When an H that isn't a hydroxyl's at interstitial H (charge 0; with a neutral H atom or a hole on O) in amorphous In-Ga-Zn oxide (In:Ga:Zn = 1:3:6) is calculated with HSE06 on r2SCAN geometries (remark: a learned potential made the glass; such forms are almost never the stable ones; some sites aren't minima in HSE06; most sites ionize in HSE06), the mean ¹H A_iso over 11 sites is 850 MHz, the A_iso(¹H) (min. of 11 sites) is 379 MHz, the maximum isotropic ¹H hyperfine coupling constant over 11 sites is 1200 MHz and the standard deviation (1σ) of the ¹H isotropic hyperfine coupling constant over 11 sites is 241 MHz.
We ran RPBE on Mo/Cu(100), single adatom at a close-packed step (remark: the same calculation in r2SCAN+rVV10 missed its lab check on barriers; the adatom is metastable, as it's lower once it enters or rearranges the surface) and found that its E_d on the upper terrace (hop mechanism) is 0.455 eV, its step-edge diffusion barrier (hopping along the step's foot) is 0.283 eV, its energy barrier for an adatom at the upper step edge to hop down to the lower terrace is 0.787 eV, its saddle-point energy for hopping down the step relative to the terrace-diffusion saddle point is 0.377 eV, its step-edge exchange barrier for downward transport, referenced to the adatom at the upper edge is 0.406 eV and its E_ES (exchange), descent saddle relative to terrace saddle is -0.003 eV.
When an In atom (bonded to 5 O; 2.75 Å from the defect) at interstitial H (charge -1; as a hydroxyl; nearest metals Ga at 2.4 Å, Zn at 2.6 Å, In at 2.7 Å, Ga at 2.8 Å and In at 2.9 Å) in amorphous mixed oxide of indium, gallium and zinc in the atomic proportions 3:2:1 is calculated with r2SCAN meta-GGA (remark: such values missed their lab check, which had only other elements; a learned potential made the glass; it may ionize in a larger cell; metals trap two of the electrons, and in HSE06 such forms are almost never as stable as charge +1), the ¹¹⁵In nuclear quadrupole coupling constant (C_Q) is -147 MHz and the asymmetry η_Q of the quadrupole coupling tensor is 0.86.
We ran r2SCAN with a full core hole on an O atom (neighbours Ga at 1.81 Å (which has 4 O), Ga at 1.87 Å (4 O), Ga at 1.91 Å (4 O); 2.42 Å from the defect) at an O vacancy (charge +2; the missing O was bonded to 2 In and 2 Ga; nearest metals Ga at 2.3 Å, In at 2.3 Å, Ga at 2.6 Å, In at 2.6 Å and In at 3.4 Å) in amorphous mixed oxide of indium, gallium and zinc in the atomic proportions 4:2:3 (1 eV smearing, energy calibration from the experimental ZnO peak position) (remark: not checked against measurements; a learned potential made the glass) and found that its O K-edge XAS peak cross-section (1st of 3 peaks) is 1.32 Mb, its absolute height of the 2nd of 3 peaks in the oxygen K-edge absorption spectrum is 1.10 Mb and its O K-edge XANES peak cross-section (peak 3 of 3) is 0.35 Mb.
When V_O near the a-Al2O3/a-InGaZnO4 interface (a-InGaZnO4 side, 6.6 Å from interface 2, local coordination 2 Ga + 1 In + 1 Zn) is calculated with HISS (remark: one site in one model; the glass itself may hold the carrier; includes a wider rearrangement of the stack; not converged with the cell's size; a lower structure may be missing; the same calculation in HSE06 missed its lab check), the +2/0 trap level above the valence band edge of amorphous InGaZnO4 is 3.01 eV.
We ran HSE06 hybrid DFT on a substitutional molybdenum impurity in diamond cubic elemental silicon (charge -1, spin 1/2, about D2d symmetry, nucleus: Si with 4 Si at 2.36 Å, 6.67 Å from the atom with the most spin, mean of 8 alike) and found that its net spin within the atom's Voronoi cell is 0.000 electrons.
When a Zn atom (bonded to 5 O at 2.00 to 2.29 Å) in amorphous InGaZnO4 (non-defective cell, melt-quench realization 6) is calculated with LAK on r2SCAN geometries (remark: such values missed their lab check; a learned potential made the glass), the ⁶⁷Zn NQCC (C_Q) is 10.0 MHz.
When the aqueous complexation reaction [Mn(NH3)2(H2O)4]2+ + NH3 = [Mn(NH3)3(H2O)3]2+ + H2O is calculated with LC-ωPBE-D3(BJ)/SMD//B3LYP-D4 with no outer waters (remark: the same calculation in ωB97M-V/SMD missed its lab check; the method's mean absolute error on like measurements is 8.8 log units), the log10 of the complex formation constant at 25 °C is 2.9.
When triclinic Bi2Rh (space group #2) (r2SCAN-optimized geometry with lattice parameters a < b < c) is calculated with LAK + Boltzmann transport with a constant mean free path (remark: the same calculation in r2SCAN missed its lab check; without dispersion, so weakly bound layers or chains may lie too far apart), the Hall carrier concentration n_H at 295 K (from the magnitude of the mean R_H) is 0.469 ×10²² cm⁻³ and the ratio of Hall mobility to mean free path (in nm) at 295 K is 1.61 cm2/V·s.
We ran ωB97M-V//ωB97X-D3(BJ) on the gas-phase dissociative ionization e⁻ + GeH3(iBu) → GeH3⁺ + iBu + 2 e⁻ (remark: not checked against measurements) and found that its minimum energy thermochemically required for the reaction at 0 K is 11.09 eV.
We ran harmonic transition-state theory on r2SCAN+rVV10//rev-vdW-DF2 on the splitting of MoO(OH)* into MoO* and OH* on the Mo3Si(110) surface with silicon as the outermost layer (remark: the same calculation in rev-vdW-DF2 missed its lab check on barriers) and found that its base-10 logarithm of the forward reaction rate constant in s⁻¹ at 200 °C is 4.5, its base-10 logarithm of the forward reaction rate constant in s⁻¹ at 300 °C is 6.1, its base-10 logarithm of the forward reaction rate constant in s⁻¹ at 400 °C is 7.2 and its log10 of the reverse rate constant in s⁻¹ at 300 °C, per site at unit coverages is 9.5.
We ran r2SCAN meta-GGA on IrAl (CsCl prototype), Σ3 (112)[1-10] symmetric tilt grain boundary, W on Al site (energetically preferred site, 0.88 nm² of boundary area per solute atom) and found that its shortest W-Ir distance from the solute is 2.52 Å, its shortest W-Al distance from the solute is 2.89 Å, its Bader partial charge of the W impurity atom is 1.14 e, its atomic magnetic moment of the W solute, Hirshfeld partitioning is 0.00 Bohr magnetons and its W solute Voronoi volume is 14.4 Å^3.
We ran HSE06-D3(BJ)//r2SCAN+rVV10 on the ligand transfer F* + TiCl4 → Cl* + TiFCl3, which hands Cl to a top Hf atom (originally bonded to 5 F and 3 O; already with 1 Cl in place of as many F) on fluorinated m-HfO2(-111) with 18.3 F/nm² (periodic surface cell, 1.31 nm² in area) (remark: not checked against measurements; the starting surface has a lower form; the surface is metastable, as it has a lower form) and found that its ΔE_ads before reaction (negative if bound) is -0.71 eV and its reaction energy before product desorption, relative to the separated reactants is -0.35 eV.
When the reaction [I]* + Ru(EtCp)2 → EtCp* + [I]Ru(EtCp) (Ru(EtCp)2 = bis(ethylcyclopentadienyl)ruthenium) at a full inhibitor layer of iodoethane (bound by EtI → C2H4* + I* + ½ H2; 2.5 per nm²) on bare Ru(0001) (1.57 nm² cell) is calculated with r2SCAN+rVV10 (remark: not checked against measurements; from a constrained structure, not a true saddle), the energy of the transition state with respect to the separated reactants is 2.24 eV and the E_TS − E_IS, with the adsorbed state as initial state (IS) is 3.22 eV.
We ran rev-vdW-DF2 on the elementary step AlH2(CH3)* + * → AlH(CH3)* + H* on Al3Ti(110) with Al termination (remark: this method puts whole depositions too far uphill) and found that its reaction energy relative to isolated adsorbed species, without coadsorbate interactions is 0.05 eV.
We ran DD-r2SCAN + one-dimensional multiphonon theory with HSE06 coupling on Re on Ga's site in zinc-blende GaAs (space group F-43m) (net spin 1 μB at charge +1 and 0 μB at charge 0) (remark: from an extrapolated curve; other routes probably dominate; such values missed their lab check badly, and real capture can be far faster) and found that its σ_p(T = 300 K) for direct multiphonon capture of a hole at a defect of charge 0 is 1.4e-19 cm².